{"formula": "Pb2ZrTiO6", "sg": "Pmm2", "case": "(001) plane strained biaxially by +0.5%", "xc": "SCAN", "remark": "doubtful", "average electron effective mass [m₀]": 0.50}
{"formula": "Sn2SiGeO8", "sg": "Immm", "xc": "LDA", "average electron effective mass [m₀]": 0.21}
{"formula": "WSe2", "case": "sheet", "xc": "optB88-vdW", "min. optical phonon freq. at Γ (imag. as negative) [cm⁻¹]": 166.2}
{"formula": "CdZn3S3Se", "sg": "Cm", "case": "(001) plane strained biaxially by -0.8%", "xc": "PBE", "harmonic average of the effective mass of holes over crystal directions [m₀]": 0.360, "E_strain [meV per atom]": 0.840, "mean biaxial stress (tension positive) [GPa]": -0.757}
{"formula": "CdSnO3", "sg": "R32", "xc": "SevenNet-l3i5 (machine-learned potential)", "volume [Å³/atom]": 13.5}
{"formula": "GdInN2", "sg": "R-3m", "case": "+3% biaxial (0001) strain at constant perpendicular cell length", "xc": "PET-OMat-S (machine-learned potential)", "E_strain [meV per atom]": 27.16, "mean biaxial stress (tension positive) [GPa]": 9.621}
{"formula": "FePt2Ni", "sg": "Cmmm", "case": "(001) plane strained biaxially by -1%", "xc": "EAM (force field)", "E_strain [meV per atom]": 2.115, "mean biaxial stress (tension positive) [GPa]": -2.639}
{"formula": "Sn2Si3C4Ge", "sg": "P3m1", "case": "-2.25% biaxial (0001) strain at constant perpendicular cell length", "xc": "LDA", "calculated E_gap [eV]": 0.00}
{"formula": "Pb2FeNbO6", "sg": "P4/mmm", "xc": "PET-OMat-S (machine-learned potential)", "volume [Å³/atom]": 13.3}
{"formula": "BiSb3Se3Te3", "case": "sheet, +2.4% biaxial strain in its plane", "xc": "PBEsol", "harmonic average of the effective mass of holes over crystal directions [m₀]": 0.722, "E_strain [meV per atom]": 7.904, "average in-plane stress (tensile positive) [N/m]": 1.810}
{"formula": "CuSe", "sg": "P4/nmm", "xc": "rev-vdW-DF2", "mean density of states in a window of roughly ±0.2 eV centred on EF [states/eV per atom]": 0.698, "average Fermi velocity [10⁵ m/s]": 4.433}
{"formula": "CaFCl", "sg": "P63/mmc", "xc": "RPBE", "average electronic part of the relative permittivity": 2.871, "long-wavelength refractive index n∞ averaged over polarisation directions": 1.694, "double refraction (ne − no)": -0.016, "experimental value": "CaFCl (rorisite, P4/nmm): refractive index = 1.668 (at 589 nm, in the basal plane)"}
{"formula": "Ge2Cd2SeTe3", "sg": "Pmmm", "xc": "LDA", "remark": "doubtful", "mean density of states in a window of roughly ±0.2 eV centred on EF [states/eV per atom]": 0.200}
{"formula": "thiospinel MgCr2S4", "xc": "LDA (VWN)", "highest spin magnetic moment among all atomic sites [Bohr magnetons]": 2.824}
{"formula": "HfTiN", "sg": "Pmn21", "xc": "PBE", "ΔEf [eV per atom]": -1.25}
{"formula": "rocksalt AgBr", "sg": "Fm-3m", "case": "(111) plane strained biaxially by +0.5%", "xc": "AM05", "remark": "doubtful", "harmonic average of the effective mass of holes over crystal directions [m₀]": 0.536, "experimental value": "unstrained AgBr (Fm-3m): hole mass = 1.1 m_e (polaron mass, cyclotron resonance)"}